| Formula | Case | Method | Remark | Result |
|---|---|---|---|---|
| wurtzite GaN with Zn on 12.5% of the cation sites and Ge on 12.5% of the cation sites | stress-free, one quasi-random Ga36Zn6Ge6N48 cell, uniform polarization reversal through the layered hexagonal structure | r²SCAN+rVV10 | not checked against measurements | ferroelectric switching barrier 451.5 meV per formula unit; reaction energy of polarization switching, E_final − E_initial, without dopant rearrangement -0.6 meV per formula unit; P_s along c (ΔP/2) 134.3 μC/cm² |
| polar orthorhombic (Pca21) Hf0.5Zr0.5O2 with Ca on 6.25% of the cation sites and compensating vacancies on 3.12% of the O sites | biaxially strained (+2%) (001) film, single Hf15Zr15Ca2O62 SQS, coherent polarization reversal, O-crossing path through Pbcm (cation planes traversed) | HSE06 on r²SCAN+rVV10 geometries | not checked against measurements | ferroelectric switching barrier 174.4 meV per formula unit |
| vacancy-compensated, anion-doped Pca2₁ ZrO2 with N on 3.12% of anion sites and 1.56% of O sites empty | (111) film at 0% biaxial strain, Zr32O61N2 cell, lowest unconstrained path found for polarization reversal in 32 formula units | r²SCAN+rVV10 | not checked against measurements; its saddle is one of uniform reversal | ferroelectric switching barrier 30.2 meV per formula unit |
| polar o-HfO2 co-doped on the cation sublattice with La (6.25%) and Ta (6.25%) | (001) film, 0% biaxial strain, one Hf28La2Ta2O64 SQS, lowest-barrier unconstrained switching path found, 32 f.u. | DFT (LDA) | not checked against measurements | ferroelectric switching barrier 39.0 meV per formula unit |
| polar o-Hf0.5Zr0.5O2 co-doped on the cation sublattice with Ba (6.25%) and Nb (12.5%) | zero stress, single Hf13Zr13Nb4Ba2O64 SQS, homogeneous polarization switching via Pbcm, O ions crossing the cation planes | HSE06 on r²SCAN+rVV10 geometries | not checked against measurements | ferroelectric switching barrier 98.7 meV per formula unit |
| AlN (wurtzite), Zn content 16.7% and Ti content 16.7% of cation sites | (0001) thin film, in-plane biaxial strain +3%, one Al32Zn8Ti8N48 quasirandom supercell, homogeneous ferroelectric switching along the path through the planar h-BN-like configuration | DFT (LDA) | not checked against measurements | ferroelectric switching barrier 110.1 meV per formula unit; reaction energy of polarization switching, E_final − E_initial, without dopant rearrangement -2.7 meV per formula unit |
| wurtzite ZnO doped with Zr (2.08% of cation sites), charge-compensated by cation vacancies (2.08% of cation sites) | unstressed, one Zn46ZrO48 SQS, uniform polarity inversion across the flat-layer hexagonal state | r²SCAN+rVV10 | not checked against measurements | ferroelectric switching barrier 83.3 meV per formula unit; reaction energy of polarization switching, E_final − E_initial, without dopant rearrangement 3.2 meV per formula unit; P_s along c (ΔP/2) 79.5 μC/cm² |
| polar orthorhombic (Pca21) HfO2 with Gd on 6.25% of the cation sites and compensating vacancies on 1.56% of the O sites | biaxially strained (0%) (001) film, single Hf30Gd2O63 SQS, coherent polarization reversal, O-crossing path through Pbcm (cation planes traversed) | DFT-PBEsol | not checked against measurements | ferroelectric switching barrier 162.5 meV per formula unit; reaction energy of polarization switching, E_final − E_initial, without dopant rearrangement 3.4 meV per formula unit; P_s along c (ΔP/2) 67.0 μC/cm² |
| polar orthorhombic (Pca21) Hf0.5Zr0.5O2 with Ba on 3.12% of the cation sites and compensating vacancies on 1.56% of the O sites | -1% biaxially strained (111) film, disorder represented by a single Zr16Hf15BaO63 SQS, concerted polarization flip, polar and spacer layers exchanging roles | r²SCAN+rVV10 | not checked against measurements | ferroelectric switching barrier 65.1 meV per formula unit; reaction energy of polarization switching, E_final − E_initial, without dopant rearrangement 35.5 meV per formula unit; P_s along c (ΔP/2) 50.8 μC/cm²; out-of-plane spontaneous polarization 29.9 μC/cm² |
| polar orthorhombic (Pca21) Hf0.5Zr0.5O2 with Er on 6.25% of the cation sites and compensating vacancies on 1.56% of the O sites | biaxially strained (-2%) (001) film, single Hf15Zr15Er2O63 SQS, coherent polarization reversal, O-crossing path through Pbcm (cation planes traversed) | DFT (r2SCAN) | not checked against measurements | ferroelectric switching barrier 144.1 meV per formula unit; reaction energy of polarization switching, E_final − E_initial, without dopant rearrangement 2.7 meV per formula unit; P_s along c (ΔP/2) 66.5 μC/cm² |
| polar orthorhombic (Pca21) Hf0.5Zr0.5O2 with Sn on 6.25% of the cation sites | -2% biaxially strained (001) film, disorder represented by a single Hf15Zr15Sn2O64 SQS, concerted polarization flip, polar and spacer layers exchanging roles | DFT-PBEsol | not checked against measurements | ferroelectric switching barrier 60.9 meV per formula unit; reaction energy of polarization switching, E_final − E_initial, without dopant rearrangement 0.1 meV per formula unit; P_s along c (ΔP/2) 59.5 μC/cm² |
| polar orthorhombic (Pca21) HfO2 with Ba on 6.25% of the cation sites and compensating vacancies on 3.12% of the O sites | biaxially strained (-2%) (111) film, single Hf30Ba2O62 SQS, coherent polarization reversal, O-crossing path through Pbcm (cation planes traversed) | DFT (r2SCAN) | not checked against measurements | ferroelectric switching barrier 130.4 meV per formula unit; reaction energy of polarization switching, E_final − E_initial, without dopant rearrangement -3.4 meV per formula unit; P_s along c (ΔP/2) 61.0 μC/cm² |